DFT results

gallium(III) sulfide (Ga$_{2}$S$_{3}$) (C222$_{1}$) was studied in a fit to the RPA's screening (on r²SCAN's bands), where its range-separation parameter of the model dielectric function equals 1.25 Å⁻¹.
Within a fit to the RPA's screening (on r²SCAN's bands), CdAl4As4Te (I-4) is found to have a range-separation parameter of the model dielectric function of 1.17 Å⁻¹.
Within a fit to the RPA's screening (on r²SCAN's bands), spinel Y2CdSe4 (Fd-3m) is found to have a range-separation parameter of the model dielectric function of 1.20 Å⁻¹.
Sr23HgSi8O40 (P2) was studied in a fit to the RPA's screening (on r²SCAN's bands), where its range-separation parameter of the model dielectric function equals 1.39 Å⁻¹.